Computed values

With WC, we obtain for the indium yttrium aluminum nitride InY2AlN4 in I-4 (remark: doubtful) a hole eff. mass (directional harmonic avg.) of 1.989 m₀.
Calculations on the beryllium scandium aluminum selenide BeScAlSe4 in I-4 with BEEF-vdW yield a hole eff. mass (directional harmonic avg.) of 3.267 m₀, an arithmetic mean of the Voigt and Reuss shear moduli of 16.38 GPa, an isotropic Young's modulus in the Voigt–Reuss–Hill (VRH) scheme of 43.07 GPa, an elastic stiffness c11 of 55.40 GPa and an elastic stiffness c12 of 28.95 GPa.